Calculated properties

When Li2TaNbFe2Sn2 (Pmn21) (2 + 2 superlattice) is calculated with PBEsol, the formation energy from the elements is -0.3 eV atom⁻¹.
When MnIr5 (Cmmm, no. 65) is calculated with BEEF-vdW (remark: doubtful: it includes the strain energy of another functional's geometry), the formation energy from the elements is -0.1 eV atom⁻¹.
When Sn2Ge2SeSTe2 (Pm) (1 + 1 superlattice) is calculated with HSE06, the formation energy from the elements is -0.2 eV atom⁻¹.
When Ba2Ca2SeSTe2 (P-1, no. 2) (superlattice with 2/2 periodicity) is calculated with PET-OMAD-S (machine-learned potential), the formation energy from the elements is -1.9 eV atom⁻¹.
We ran PBEsol on Ag2SnP2 (P-3m1, no. 164) and found that its cell volume per atom is 19 Å³/atom.
We ran PBEsol on CrFeIr6 (P4/mmm, no. 123) (superlattice with 1/1 periodicity) and found that its DOS within ~0.4 eV of EF is 0.953 states/eV per atom, its spin polarization around the Fermi energy is 7.06 %, its maximum spin magnetic moment on a single atom is 2.634 Bohr magnetons and its orbital contribution to the magnetic moment of the most magnetic element is 0.122 Bohr magnetons.
We ran PET-OMat-S+D3(BJ) (machine-learned potential) on KAgBr2 (Pmmn, no. 59) (superlattice with 2/2 periodicity) and found that its cell volume per atom is 29 Å³/atom.
We ran PBEsol on ZrNiAuSi2 (I-4m2, no. 119) and found that its cell volume per atom is 15 Å³/atom.
We ran HSE06 on Y4Ru2Zn2BC (P4/mmm, no. 123) (superlattice with 1/1 periodicity) and found that its calculated energy band gap is 0.0 eV.
We ran PET-OMat-S (machine-learned potential) on HfZr2AlN (Cmcm) and found that its cell volume per atom is 17 Å³/atom.
We ran PBEsol on YScTa2Ir4Sb4 (Pm, no. 6) (superlattice with 1/1 periodicity) and found that its cell volume per atom is 21 Å³/atom.
When TiNb (P-6m2, no. 187) (superlattice with 3/3 periodicity) is calculated with LDA, the calculated energy band gap is 0.0 eV.
When InVO4 (I41/a, no. 88) is calculated with PBEsol, the 50th-percentile optical transition energy is 5.846 eV.
We ran HSE06 on NbRuCoAl (F-43m, no. 216) and found that its magnetization M is 0.2 μB per atom.
When TiNbMoCu (Pmmm, no. 47) (superlattice with 2/2 periodicity) is calculated with PBEsol, the formation energy from the elements is -0.1 eV atom⁻¹.
When Cu3Au-type TiPt3 is calculated with RPA@r²SCAN, the formation energy from the elements is -0.9 eV atom⁻¹.
When CrPt (P4/mmm) is calculated with optB86b-vdW, the formation energy from the elements is -0.1 eV atom⁻¹.
We ran LDA on PdNi3Ge2 (P4mm) (remark: doubtful: it includes the strain energy of another functional's geometry) and found that its formation energy from the elements is -0.3 eV atom⁻¹.
When HfNbSi (Ima2, no. 46) is calculated with PBEsol, the calculated energy band gap is 0.0 eV.
We ran PBEsol on Gd2Ni2SnGe (P-6m2, no. 187) (superlattice with 1/1 periodicity) and found that its theoretical density is 8.986 g cm⁻³, its mean NN distance is 2.673 Å, its lattice constant a is 4.332 Å, its lattice parameter c is 7.088 Å, its average nearest-neighbor distance around Ge (CN = 3) is 2.501 Å and its average nearest-neighbor distance around Sn (CN = 3) is 2.501 Å.
When Pd4Si (Cmmm) is calculated with LAK (remark: doubtful: it includes the strain energy of another functional's geometry), the formation energy from the elements is -0.4 eV atom⁻¹.
When MgCdCo2Ni2In2 (P-4m2) (1 + 1 superlattice) is calculated with r2SCAN, the magnetization M is 0.4 μB per atom.
When BaSrS6 (Pc) (2 + 2 superlattice) is calculated with PBEsol, the formation energy from the elements is -1.1 eV atom⁻¹.
When HfZrSn2S8 (P2/m, no. 10) (superlattice with 1/1 periodicity) is calculated with r²SCAN+rVV10, the average electron effective mass is 0.43 m0.